Q: What does r²SCAN+rVV10 shifted to the HSE06 gap give for As1 Au1 K2 (space group Cmcm)?
A: The calculated onset energy in excess of the band gap E_g is 0.51 eV, the threshold energy for direct absorption of 10 per micrometer is 2.30 eV, the coefficient of direct absorption for 589 nm light is 1.4 per μm and the photovoltaic efficiency limit of a 0.5 μm film from direct optical transitions is 19.7 %.

Q: What does r²SCAN+rVV10 shifted to the HSE06 gap give for Bi5 O9 Sr1 (space group P1)?
A: The calculated onset energy in excess of the band gap E_g is 0.03 eV, the threshold energy for direct absorption of 10 per micrometer is 1.68 eV, the coefficient of direct absorption for 589 nm light is 3.1 per μm and the photovoltaic efficiency limit of a 0.5 μm film from direct optical transitions is 28.7 %.

Task: estimate the r²SCAN shifted to the HSE06 gap result for Ag1 Li1 Pu2 Se4 (space group P2/m).
Answer: calculated onset energy in excess of the band gap E_g 0.49 eV, threshold energy for direct absorption of 10 per micrometer 2.37 eV, coefficient of direct absorption for 589 nm light 0.68 per μm and photovoltaic efficiency limit of a 0.5 μm film from direct optical transitions 15.0 %

Task: estimate the r²SCAN+rVV10 shifted to the HSE06 gap result for Au1 Rb1 S2 Zn1 (space group Cmme).
Answer: calculated onset energy in excess of the band gap E_g 0.26 eV, threshold energy for direct absorption of 10 per micrometer 3.08 eV, coefficient of direct absorption for 589 nm light 0.00 per μm and photovoltaic efficiency limit of a 0.5 μm film from direct optical transitions 6.9 %

Task: estimate the r²SCAN+rVV10 shifted to the HSE06 gap result for C17H15ClN2O5 (space group P-1).
Answer: calculated onset energy in excess of the band gap E_g 0.01 eV, threshold energy for direct absorption of 10 per micrometer 3.35 eV, coefficient of direct absorption for 589 nm light 0.00 per μm and photovoltaic efficiency limit of a 0.5 μm film from direct optical transitions 6.8 %

Task: estimate the r²SCAN+rVV10 shifted to the HSE06 gap result for Sn1 Te3 Zr1 (space group Pnma).
Answer: calculated onset energy in excess of the band gap E_g 0.05 eV, threshold energy for direct absorption of 10 per micrometer 1.17 eV, coefficient of direct absorption for 589 nm light 36 per μm and photovoltaic efficiency limit of a 0.5 μm film from direct optical transitions 19.0 %

Q: What does r²SCAN shifted to the HSE06 gap give for Fr1 O6 Sb1 Te1 (space group Imma)?
A: The calculated onset energy in excess of the band gap E_g is 0.85 eV, the threshold energy for direct absorption of 10 per micrometer is 4.59 eV, the coefficient of direct absorption for 589 nm light is 0.00 per μm and the photovoltaic efficiency limit of a 0.5 μm film from direct optical transitions is 1.6 %.

Task: estimate the r²SCAN shifted to the HSE06 gap result for Cu1 Se7 Sn1 Y3 (space group P63).
Answer: calculated onset energy in excess of the band gap E_g 0.27 eV, threshold energy for direct absorption of 10 per micrometer 2.74 eV, coefficient of direct absorption for 589 nm light 0.21 per μm and photovoltaic efficiency limit of a 0.5 μm film from direct optical transitions 16.5 %